Relaxed structures from a DFT study of a Ga vacancy near the interface of pseudomorphic Al0.5Ga0.5N on GaN(0001)

They can include metastable forms and reference structures, such as a clean host or a free molecule. Learned potentials proposed many of the starting structures, and made any amorphous part.

A periodic cell (Al80Ga239N320, charge +3), relaxed in HSE06:
639
Lattice="12.7344 11.0283 0 -12.7344 11.0283 0 0 0 25.6158" pbc="T T T"
N -0.013 1.834 0.714
N -4.791 4.593 0.675
N -1.61 4.597 0.72
N 1.539 4.602 0.658
N 4.758 4.586 0.699
N -0.008 7.349 0.68
N 6.335 7.314 0.725
N -6.375 7.352 0.676
N -3.192 7.362 0.724
N -11.15 10.1 0.719
N -7.966 10.109 0.678
N -4.786 10.132 0.732
N -1.6 10.111 0.68
N 1.603 10.09 0.733
N 4.769 10.091 0.689
N 7.948 10.093 0.73
N 11.133 10.102 0.675
N -9.572 12.821 0.657
N -3.199 12.869 0.689
N -0.001 12.858 0.728
N 3.177 12.856 0.681
N 6.36 12.859 0.724
N 9.535 12.857 0.676
N -4.823 15.613 0.726
N -1.606 15.616 0.731
N 1.581 15.615 0.679
N 4.769 15.621 0.722
N -3.185 18.375 0.724
N -0.007 18.37 0.676
N 3.182 18.378 0.721
Ga 3.147 3.657 0.792
N 3.209 7.311 0.771
N -6.39 12.911 0.771
Ga -3.215 3.665 1.316
Ga -0.039 3.663 1.311
Ga -4.789 6.428 1.324
Ga -1.605 6.441 1.333
Ga 1.573 6.442 1.306
Ga -9.552 9.181 1.333
Ga -6.37 9.182 1.319
Ga -3.188 9.204 1.341
Ga -0.012 9.196 1.321
Ga 6.352 9.172 1.339
Ga 9.549 9.187 1.342
Ga -11.175 11.926 1.311
Ga -7.961 11.931 1.306
Ga -1.603 11.949 1.331
Ga 1.597 11.941 1.344
Ga 4.763 11.936 1.331
Ga 7.948 11.938 1.341
Ga 11.114 11.932 1.32
Ga -3.203 14.701 1.34
Ga -0.001 14.7 1.344
Ga 3.172 14.694 1.328
Ga 6.359 14.7 1.339
Ga 1.584 17.449 1.326
Ga -4.77 17.463 1.343
Ga -1.588 17.456 1.343
Ga 4.776 17.457 1.339
Ga -0.02 20.199 1.317
Ga 4.783 6.367 1.399
Ga 3.196 9.175 1.354
Ga -4.782 11.97 1.354
Ga -6.421 14.746 1.399
N -3.207 3.662 3.282
N -0.017 3.661 3.278
N -4.776 6.431 3.288
N -1.592 6.438 3.297
N 1.599 6.426 3.275
N 3.219 9.094 3.315
N 6.35 9.133 3.303
N -9.549 9.2 3.297
N -6.359 9.194 3.284
N -3.197 9.219 3.3
N -0.003 9.2 3.286
N 9.555 9.196 3.299
N 1.599 11.919 3.302
N 4.768 11.918 3.294
N 7.948 11.929 3.298
N 11.135 11.947 3.286
N -11.168 11.952 3.279
N -7.963 11.965 3.275
N -4.838 12.03 3.315
N -1.613 11.959 3.294
N -3.237 14.719 3.303
N -0.009 14.696 3.301
N 3.177 14.693 3.291
N 6.359 14.696 3.297
N -4.732 17.486 3.298
N -1.58 17.457 3.3
N 1.595 17.457 3.289
N 4.78 17.463 3.297
N -0.016 20.209 3.284
N 4.884 6.113 3.473
N -6.589 14.96 3.473
Ga -0.034 1.825 3.944
Ga -4.796 4.594 3.931
Ga -1.669 4.604 3.928
Ga -6.363 7.346 3.931
Ga -3.203 7.372 3.927
Ga -0.036 7.402 3.935
Ga -11.171 10.05 3.93
Ga -7.935 10.061 3.935
Ga -4.79 10.148 3.931
Ga -1.599 10.128 3.934
Ga 1.613 10.081 3.932
Ga 4.782 10.087 3.943
Ga 7.952 10.093 3.933
Ga 11.136 10.11 3.934
Ga -3.196 12.886 3.943
Ga 0.002 12.855 3.93
Ga 3.185 12.857 3.933
Ga 6.356 12.856 3.93
Ga 9.531 12.854 3.932
Ga -1.599 15.62 3.933
Ga 1.59 15.616 3.931
Ga 4.767 15.617 3.928
Ga -3.146 18.397 3.94
Ga 0.007 18.365 3.934
Ga 3.186 18.367 3.928
N 4.918 4.677 3.995
Ga 1.267 4.768 4.038
Ga 3.216 7.258 3.969
Ga 6.431 7.316 3.976
Ga -9.564 12.507 4.038
Ga -6.432 12.945 3.969
Ga -4.771 15.696 3.976
N 4.875 4.653 5.548
N 0.002 1.844 5.885
N -4.772 4.6 5.885
N -1.582 4.598 5.878
N 1.599 4.602 5.87
N 0.011 7.349 5.881
N 3.201 7.338 5.894
N -6.363 7.361 5.885
N -3.18 7.359 5.882
N 6.414 7.374 5.907
N -11.134 10.125 5.879
N -7.955 10.125 5.881
N -4.776 10.126 5.883
N -1.587 10.111 5.886
N 1.603 10.098 5.884
N 4.785 10.106 5.893
N 7.971 10.116 5.887
N 11.154 10.118 5.888
N -9.541 12.874 5.87
N -6.369 12.889 5.894
N -3.178 12.875 5.893
N 0.007 12.862 5.886
N 3.188 12.864 5.888
N 6.369 12.867 5.886
N 9.555 12.872 5.885
N -1.577 15.628 5.887
N 1.6 15.626 5.886
N 4.778 15.627 5.884
N -4.731 15.651 5.907
N -3.157 18.394 5.894
N 0.015 18.388 5.888
N 3.19 18.389 5.883
Ga 3.241 3.712 6.398
Ga -3.19 3.678 6.529
Ga -4.773 6.437 6.526
Ga -1.596 6.441 6.529
Ga 4.824 6.466 6.474
Ga -9.546 9.189 6.53
Ga -6.356 9.191 6.53
Ga -3.182 9.198 6.525
Ga 0.004 9.201 6.53
Ga 3.196 9.2 6.531
Ga 6.385 9.214 6.541
Ga 9.562 9.2 6.534
Ga 1.599 11.946 6.525
Ga 11.132 11.946 6.534
Ga -4.76 11.955 6.531
Ga -1.583 11.951 6.529
Ga 4.779 11.952 6.529
Ga 7.959 11.953 6.528
Ga -6.314 14.731 6.474
Ga -3.15 14.708 6.541
Ga 0.014 14.703 6.526
Ga 3.189 14.704 6.525
Ga 6.367 14.706 6.526
Ga -1.571 17.464 6.534
Ga 1.603 17.461 6.528
Ga 4.78 17.462 6.526
Ga 0.003 20.219 6.532
Ga -0.021 3.66 6.553
Ga 1.601 6.468 6.555
Ga -11.169 11.944 6.554
Ga -7.924 11.942 6.555
Ga -4.731 17.486 6.556
N 3.221 3.7 8.364
N 4.791 6.421 8.425
N -6.37 14.725 8.425
N -3.174 3.681 8.478
N 0.013 3.681 8.482
N -4.77 6.438 8.477
N -1.586 6.437 8.477
N 1.6 6.437 8.478
N -9.545 9.199 8.479
N -6.364 9.198 8.477
N -3.182 9.196 8.478
N 0.006 9.19 8.478
N 3.192 9.187 8.479
N 6.375 9.195 8.486
N 9.56 9.198 8.487
N -1.587 11.949 8.479
N 1.597 11.944 8.48
N 4.781 11.949 8.48
N -11.134 11.961 8.482
N -7.952 11.955 8.478
N -4.773 11.957 8.479
N 7.965 11.951 8.482
N 11.15 11.955 8.481
N -3.175 14.708 8.486
N 0.007 14.705 8.482
N 3.189 14.706 8.479
N 6.373 14.707 8.48
N -4.758 17.471 8.492
N -1.58 17.466 8.486
N 1.6 17.466 8.479
N 4.781 17.466 8.48
N 0.01 20.228 8.48
Ga -0.001 1.841 9.133
Ga -4.772 4.6 9.119
Ga -1.591 4.603 9.127
Ga 1.617 4.596 9.094
Ga 4.788 4.603 9.105
Ga -6.362 7.356 9.119
Ga -3.183 7.358 9.122
Ga 0.001 7.358 9.126
Ga 3.201 7.352 9.11
Ga 6.38 7.357 9.111
Ga -11.135 10.111 9.129
Ga -7.953 10.11 9.126
Ga -4.773 10.115 9.123
Ga -1.587 10.113 9.12
Ga 1.597 10.109 9.123
Ga 4.783 10.116 9.123
Ga 7.967 10.115 9.129
Ga 11.152 10.115 9.126
Ga -9.538 12.891 9.094
Ga -6.358 12.883 9.11
Ga -3.173 12.87 9.123
Ga 0.007 12.867 9.122
Ga 3.189 12.869 9.119
Ga 6.37 12.87 9.123
Ga 9.554 12.872 9.123
Ga -4.764 15.631 9.111
Ga -1.58 15.627 9.128
Ga 1.6 15.626 9.119
Ga 4.779 15.625 9.121
Ga -3.166 18.389 9.133
Ga 0.013 18.385 9.123
Ga 3.189 18.381 9.123
N 1.609 4.594 11.044
N -9.543 12.884 11.044
N 0.003 1.841 11.078
N -4.768 4.599 11.071
N -1.587 4.597 11.076
N 4.777 4.596 11.053
N 3.192 7.348 11.062
N -6.361 7.359 11.07
N -3.181 7.354 11.075
N 0.009 7.353 11.071
N 6.37 7.353 11.061
N -11.138 10.116 11.078
N -7.953 10.118 11.071
N -4.775 10.113 11.075
N -1.585 10.111 11.071
N 1.594 10.106 11.076
N 4.781 10.112 11.072
N 7.961 10.11 11.081
N 11.151 10.116 11.075
N -6.366 12.876 11.061
N -3.178 12.87 11.072
N 0.002 12.866 11.077
N 3.189 12.869 11.071
N 6.368 12.867 11.078
N 9.558 12.871 11.073
N -4.773 15.625 11.061
N -1.59 15.625 11.08
N 1.598 15.628 11.072
N 4.777 15.625 11.076
N -3.18 18.383 11.084
N 0.008 18.388 11.074
N 3.186 18.385 11.076
Ga -3.182 3.678 11.721
Ga 0.011 3.683 11.704
Ga 3.189 3.68 11.718
Ga -4.775 6.435 11.719
Ga -1.587 6.438 11.711
Ga 1.598 6.431 11.71
Ga 4.783 6.435 11.707
Ga -9.544 9.194 11.711
Ga -6.365 9.193 11.72
Ga -3.179 9.195 11.709
Ga 0.002 9.191 11.721
Ga 3.19 9.191 11.706
Ga 6.368 9.19 11.719
Ga 9.558 9.195 11.714
Ga -1.589 11.947 11.72
Ga 1.598 11.949 11.709
Ga 4.776 11.949 11.72
Ga 11.143 11.95 11.724
Ga -11.132 11.956 11.704
Ga -7.958 11.956 11.71
Ga -4.771 11.954 11.706
Ga 7.963 11.952 11.711
Ga -6.361 14.711 11.707
Ga -3.182 14.706 11.718
Ga 0.007 14.706 11.71
Ga 3.185 14.705 11.719
Ga 6.372 14.708 11.708
Ga -4.774 17.462 11.716
Ga -1.583 17.465 11.713
Ga 1.595 17.462 11.721
Ga 4.781 17.465 11.708
Ga 0.003 20.221 11.723
N -3.21 3.661 13.684
N 0.037 3.698 13.655
N 3.157 3.662 13.678
N -4.804 6.418 13.683
N 1.566 6.414 13.675
N 4.808 6.449 13.656
N -1.559 6.453 13.66
N -9.518 9.211 13.661
N -6.396 9.176 13.683
N -3.152 9.21 13.659
N -0.028 9.173 13.684
N 3.216 9.205 13.657
N 6.339 9.171 13.682
N 9.584 9.21 13.663
N -7.988 11.936 13.675
N -1.621 11.931 13.684
N 4.747 11.93 13.684
N 11.117 11.933 13.686
N -11.106 11.971 13.655
N -4.746 11.969 13.657
N 1.624 11.964 13.66
N 7.992 11.966 13.661
N -6.337 14.725 13.656
N -3.214 14.689 13.682
N 0.032 14.722 13.661
N 3.155 14.687 13.683
N 6.4 14.723 13.66
N -4.805 17.445 13.68
N 1.564 17.446 13.684
N -1.558 17.481 13.663
N 4.808 17.481 13.659
N -0.026 20.205 13.686
Ga 0.007 1.843 14.28
Al -4.776 4.596 14.267
Ga -1.586 4.598 14.28
Al 1.594 4.597 14.269
Ga 4.78 4.599 14.284
Al -6.367 7.354 14.267
Ga -3.18 7.356 14.281
Al 0.002 7.352 14.266
Ga 3.188 7.353 14.281
Al 6.368 7.352 14.268
Ga -11.137 10.115 14.281
Al -7.958 10.113 14.265
Ga -4.772 10.114 14.28
Al -1.592 10.11 14.268
Ga 1.597 10.111 14.28
Al 4.776 10.108 14.266
Ga 7.963 10.112 14.281
Al 11.144 10.11 14.27
Al -9.549 12.869 14.269
Ga -6.364 12.871 14.281
Al -3.184 12.868 14.266
Ga 0.004 12.868 14.281
Al 3.184 12.866 14.267
Ga 6.37 12.869 14.281
Al 9.551 12.867 14.268
Al -4.775 15.624 14.268
Ga -1.587 15.626 14.281
Al 1.593 15.623 14.268
Ga 4.779 15.626 14.28
Ga -3.179 18.383 14.281
Al 0.002 18.381 14.269
Ga 3.188 18.383 14.281
N 0.03 1.856 16.24
N -4.808 4.577 16.162
N -1.562 4.612 16.239
N 1.561 4.577 16.166
N 4.803 4.611 16.243
N -6.4 7.335 16.163
N -0.03 7.333 16.163
N 6.333 7.332 16.164
N -3.155 7.37 16.238
N 3.212 7.367 16.24
N -11.114 10.129 16.239
N -7.991 10.095 16.163
N -4.747 10.128 16.238
N -1.624 10.091 16.164
N 1.621 10.125 16.238
N 4.742 10.089 16.162
N 7.986 10.125 16.239
N 11.11 10.091 16.165
N -3.217 12.848 16.162
N 3.151 12.847 16.163
N 9.518 12.848 16.164
N -9.583 12.851 16.166
N -6.34 12.885 16.24
N 0.028 12.882 16.239
N 6.395 12.882 16.238
N -4.81 15.604 16.164
N -1.564 15.639 16.239
N 1.559 15.604 16.163
N 4.803 15.64 16.237
N -3.156 18.396 16.238
N -0.033 18.362 16.164
N 3.212 18.398 16.238
Ga -3.195 3.671 16.804
Al 0.005 3.68 16.804
Ga 3.174 3.671 16.812
Ga -4.785 6.428 16.804
Al -1.587 6.437 16.8
Ga 1.582 6.428 16.809
Al 4.781 6.436 16.806
Al -9.545 9.193 16.8
Ga -6.376 9.186 16.804
Al -3.179 9.194 16.802
Ga -0.009 9.186 16.806
Al 3.189 9.194 16.802
Ga 6.357 9.185 16.806
Al 9.554 9.192 16.802
Ga -7.969 11.943 16.808
Ga -1.601 11.943 16.806
Ga 4.765 11.941 16.806
Al 7.962 11.95 16.801
Ga 11.132 11.942 16.804
Al -11.137 11.951 16.804
Al -4.769 11.951 16.801
Al 1.597 11.95 16.802
Al -6.362 14.708 16.805
Ga -3.193 14.699 16.806
Al 0.005 14.707 16.802
Ga 3.174 14.698 16.805
Al 6.371 14.707 16.8
Ga -4.785 17.456 16.806
Al -1.588 17.464 16.802
Ga 1.583 17.455 16.805
Al 4.78 17.464 16.8
Ga -0.01 20.212 16.805
N 0.033 3.697 18.704
N 4.807 6.45 18.706
N -1.561 6.454 18.697
N -9.518 9.208 18.697
N -3.153 9.211 18.699
N 3.215 9.209 18.699
N 9.58 9.207 18.699
N -11.109 11.967 18.704
N -4.743 11.967 18.699
N 1.623 11.965 18.699
N 7.989 11.964 18.697
N -6.337 14.725 18.706
N 0.031 14.722 18.698
N 6.398 14.722 18.696
N -1.562 17.478 18.699
N 4.807 17.48 18.696
N -3.219 3.657 18.765
N 3.149 3.657 18.78
N -4.809 6.415 18.766
N 1.558 6.413 18.774
N -6.4 9.172 18.767
N -0.034 9.172 18.768
N 6.332 9.169 18.768
N -7.994 11.93 18.774
N -1.627 11.929 18.769
N 4.741 11.926 18.768
N 11.107 11.927 18.766
N -3.219 14.685 18.768
N 3.149 14.684 18.766
N -4.81 17.442 18.768
N 1.558 17.441 18.766
N -0.035 20.198 18.766
Ga 0.001 1.84 19.326
Al -4.787 4.591 19.329
Ga -1.592 4.601 19.327
Al 1.582 4.592 19.338
Ga 4.781 4.599 19.337
Al -6.376 7.347 19.33
Al 6.363 7.349 19.333
Ga -3.18 7.358 19.33
Al -0.011 7.351 19.331
Ga 3.189 7.36 19.33
Ga -11.138 10.107 19.327
Al -7.967 10.102 19.33
Ga -4.77 10.114 19.333
Al -1.601 10.107 19.332
Ga 1.598 10.114 19.334
Al 4.768 10.104 19.335
Ga 7.963 10.112 19.332
Al 11.133 10.102 19.329
Al -9.559 12.861 19.338
Ga -6.358 12.869 19.33
Al -3.191 12.863 19.335
Ga 0.006 12.87 19.333
Al 3.175 12.861 19.332
Ga 6.371 12.869 19.331
Al 9.539 12.861 19.329
Al -4.78 15.621 19.333
Ga -1.586 15.625 19.333
Al 1.584 15.617 19.331
Ga 4.78 15.626 19.33
Ga -3.178 18.382 19.334
Al -0.009 18.373 19.33
Ga 3.189 18.381 19.329
N -4.818 4.573 21.225
N 1.553 4.574 21.25
N -6.407 7.33 21.226
N -0.041 7.333 21.23
N 6.331 7.329 21.232
N -7.997 10.085 21.229
N -1.632 10.09 21.23
N 4.737 10.083 21.234
N 11.101 10.083 21.226
N -9.59 12.845 21.25
N -3.225 12.847 21.235
N 3.144 12.842 21.229
N 9.507 12.842 21.226
N -4.813 15.604 21.232
N 1.552 15.599 21.227
N -0.041 18.354 21.227
N 0.02 1.851 21.294
N -1.572 4.614 21.294
N 4.798 4.609 21.322
N -3.159 7.371 21.297
N 3.21 7.37 21.3
N -11.118 10.119 21.294
N -4.75 10.129 21.301
N 1.62 10.123 21.302
N 7.982 10.121 21.3
N -6.339 12.882 21.299
N 0.026 12.88 21.299
N 6.391 12.88 21.297
N -1.567 15.636 21.3
N 4.8 15.638 21.295
N -3.16 18.392 21.303
N 3.21 18.394 21.295
Al -0.017 3.672 21.846
Al -11.155 11.937 21.846
Ga -7.959 11.931 21.85
Ga -3.206 3.667 21.853
Ga 3.166 3.667 21.857
Ga -4.791 6.425 21.855
Al -1.597 6.437 21.858
Ga 1.577 6.443 21.851
Al 4.778 6.447 21.853
Al -9.551 9.186 21.856
Ga -6.377 9.179 21.857
Al -3.184 9.194 21.861
Ga -0.016 9.19 21.859
Al 3.185 9.193 21.868
Ga 6.354 9.181 21.866
Al 9.548 9.188 21.861
Al -4.773 11.95 21.867
Ga -1.605 11.943 21.861
Al 1.593 11.948 21.863
Ga 4.76 11.939 21.86
Al 7.955 11.945 21.86
Ga 11.119 11.934 21.851
Al -6.354 14.701 21.853
Ga -3.197 14.699 21.867
Al 0.001 14.704 21.863
Ga 3.169 14.695 21.858
Al 6.364 14.703 21.859
Ga 1.578 17.45 21.856
Ga -4.789 17.453 21.87
Al -1.591 17.458 21.862
Al 4.776 17.459 21.858
Ga -0.018 20.204 21.852
N 0.005 3.688 23.749
N -11.131 11.949 23.749
N -3.232 3.65 23.819
N -4.814 6.411 23.82
N 1.552 6.429 23.826
N -1.565 6.454 23.761
N 4.808 6.462 23.76
N -9.52 9.206 23.759
N -6.402 9.167 23.824
N -3.157 9.214 23.763
N -0.041 9.175 23.826
N 3.215 9.197 23.775
N 6.327 9.158 23.837
N 9.576 9.204 23.761
N -7.983 11.919 23.826
N -1.635 11.931 23.827
N 4.735 11.918 23.825
N 11.095 11.92 23.818
N -4.753 11.974 23.774
N 1.622 11.96 23.764
N 7.983 11.959 23.761
N -6.326 14.72 23.76
N -3.23 14.687 23.838
N 0.028 14.72 23.764
N 3.143 14.678 23.822
N 6.393 14.718 23.758
N -4.821 17.435 23.845
N 1.553 17.436 23.821
N -1.564 17.474 23.762
N 4.806 17.477 23.758
N -0.045 20.189 23.819
N 3.136 3.651 23.896
Al 1.524 4.618 24.329
Ga 4.821 4.622 24.314
Al -9.566 12.799 24.329
Ga -0.018 1.829 24.363
Al -4.794 4.59 24.387
Ga -1.619 4.6 24.371
Al -6.376 7.343 24.388
Al 6.36 7.348 24.415
Ga -3.192 7.359 24.379
Al -0.021 7.362 24.387
Ga 3.193 7.353 24.398
Ga -11.151 10.087 24.371
Al -7.963 10.09 24.385
Ga -4.776 10.115 24.385
Al -1.604 10.113 24.392
Ga 1.594 10.11 24.387
Al 4.769 10.103 24.4
Ga 7.957 10.106 24.386
Al 11.129 10.098 24.386
Ga -6.362 12.876 24.398
Al -3.191 12.866 24.4
Ga 0.002 12.866 24.386
Al 3.175 12.859 24.394
Ga 6.362 12.864 24.382
Al 9.532 12.857 24.386
Al -4.782 15.619 24.416
Ga -1.59 15.621 24.388
Al 1.583 15.615 24.392
Ga 4.772 15.62 24.381
Ga -3.179 18.379 24.383
Al -0.009 18.367 24.388
Ga 3.184 18.372 24.378
